NbW4Mo (space group Amm2), (110) facet, film 7.8 angstroms in thickness
functional: r2SCAN+SOC
density of states within about 0.2 eV of the Fermi energy: 0.752 states/eV per atom